{"formula": "LiCN (lithium cyanide)", "sg": "Pnma", "case": "(110) surface plane, thickness t = 10.1 Å", "xc": "LAK", "E_vac − E_CBM [eV]": 1.88}
{"formula": "MnCaCsCl6", "sg": "C2", "case": "(100) surface plane, thickness t = 13.8 Å", "xc": "HSE12", "E_vac − E_CBM [eV]": 5.84}
{"formula": "TiBaH4", "sg": "R-3m", "case": "(11-20) surface plane, thickness t = 6.9 Å", "xc": "DFT (PBEsol)", "E_vac − EF [eV]": 1.57}
{"formula": "CdZn3SSe2Te", "sg": "Ima2", "xc": "vdW-DF3-opt1", "electron band mass [m₀]": 0.07}
{"formula": "Y3LaTe4", "sg": "Cmmm", "case": "neutral interstitial N atom, 48-atom supercell, referenced to the pure elements", "xc": "HSE06 hybrid DFT", "remark": "doubtful: it includes the strain energy of another functional's geometry", "E_f [eV]": -2.36}
{"formula": "InAg2Se2S", "sg": "Cc", "case": "(010) surface plane, thickness t = 18.7 Å", "xc": "HSE06 hybrid DFT", "E_vac − EF [eV]": 6.23}
{"formula": "Ru2MgGe2", "sg": "I4/mmm", "xc": "r2SCAN meta-GGA", "near-Fermi-level density of states (DOS, window half-width ≈ 0.4 eV) [states/eV per atom]": 0.341}
{"formula": "ordered Si0.5Ge0.3Sn0.2", "sg": "Cm", "xc": "HSE06 hybrid DFT", "calculated band-gap energy [eV]": 0.62}
{"formula": "PtSiS3", "sg": "C2/m", "xc": "sX-LDA", "calculated band-gap energy [eV]": 2.42}
{"formula": "ilmenite-type ZnSiO3", "sg": "R-3", "case": "Rh substituting for Si, 1 in 8", "xc": "DFT (PBEsol)", "total magnetization of the cell [μB]": 1, "maximum spin magnetic moment on a single atom [μB]": 0.478}
{"formula": "ordered YAs0.2Sb0.8", "sg": "I4/mmm", "case": "(100) surface plane, thickness t = 6.4 Å", "xc": "DFT (PBEsol)", "near-Fermi-level density of states (DOS, window half-width ≈ 0.2 eV) [states/eV per atom]": 0.500}
{"formula": "SnGe2SiSe7S", "sg": "P1", "xc": "PET-OMat-S (machine-learned potential)", "speed of sound (shear waves, polycrystal) [km/s]": 1.536, "ΘD (elastic) [K]": 162.8}
{"formula": "Pd3Pt2Fe4", "sg": "C2/m", "case": "(001) surface plane, thickness t = 15.3 Å", "xc": "r2SCAN meta-GGA", "near-Fermi-level density of states (DOS, window half-width ≈ 0.2 eV) [states/eV per atom]": 0.667, "spin polarization near EF [%]": -65.24, "maximum spin magnetic moment on a single atom [μB]": 3.416}
{"formula": "FeMnCaC2", "sg": "Fdd2", "xc": "PBEsol+DMFT", "calculated band-gap energy [eV]": 0.00}
{"formula": "zircon-type gadolinium chromate(V)", "case": "(110) surface plane, thickness t = 7.6 Å", "xc": "HSE06 hybrid DFT", "remark": "doubtful: it includes the strain energy of another functional's geometry", "surface formation energy [J m⁻²]": 0.73}
{"formula": "AlIn5P3Sb3", "sg": "Cm", "case": "neutral antisite P on the In sublattice (site 3 of 5), 36-atom supercell, referenced to the pure elements", "xc": "r2SCAN meta-GGA", "E_f [eV]": 2.24}
{"formula": "AlGaBAs3", "sg": "Cm", "case": "(010) surface plane, thickness t = 3.8 Å", "xc": "HLE17", "E_vac − E_VBM [eV]": 6.62}
{"formula": "Cu2Rb2STe", "sg": "Amm2", "case": "As-for-S substitution, on 1 of 6 sublattice sites", "xc": "r2SCAN meta-GGA", "energy of substitution [eV]": 2.17}
{"formula": "H3Sn2PCO3Cl2", "sg": "P-1", "case": "As-for-C substitution, on 1 of 4 sublattice sites", "xc": "r2SCAN+rVV10", "unit-cell parameter a [Å]": 4.714, "b lattice parameter [Å]": 6.253, "lattice parameter c [Å]": 13.71, "⟨d⟩ from the doped site to its 3 NNs [Å]": 1.584, "relative change in volume per atom [%]": 4.017}
{"formula": "AgScFr2Cl6", "sg": "Fm-3m", "xc": "MS1", "E_form [eV per atom]": -1.89}
{"formula": "Ag3InP2O8", "sg": "C2/m", "xc": "r2SCAN meta-GGA", "hole eff. mass (directional harmonic avg.) [m₀]": 3.352}
{"formula": "Rb", "case": "(001) film, about 11 Å thick, with Cs for the outermost Rb", "xc": "HSE06 hybrid DFT", "calculated band-gap energy [eV]": 0.00}
{"formula": "Ti3Sc", "sg": "P63/mmc", "case": "Lu-for-Sc substitution, on 1 of 6 sublattice sites", "xc": "SevenNet-l3i5 (machine-learned potential)", "energy of substitution [eV]": 0.11}
{"formula": "PtHfS4", "sg": "C2/m", "case": "ultrathin sheet, 2-layer slab", "xc": "rev-vdW-DF2", "E_vac − E_VBM [eV]": 6.22}